{"compound": "TaNbV4N6", "space_group": "Amm2", "method": "PET-OMAD-S (machine-learned potential)", "modulus of rigidity (Hill average) [GPa]": 187.8, "polycrystalline Young's modulus (Hill) [GPa]": 469.6, "highest zone-center phonon frequency of the computed cell [cm⁻¹]": 745.8, "alloy formation enthalpy from the P-62m parent compounds TaNb5N6 and TaV5N6 [meV per atom]": 17.45, "νH": 0.251, "longitudinal acoustic velocity (polycrystalline average) [km/s]": 8.114}
{"compound": "SnGe2SiO8", "space_group": "P-1", "method": "PBEsol", "modulus of rigidity (Hill average) [GPa]": 130.9, "polycrystalline Young's modulus (Hill) [GPa]": 330.8}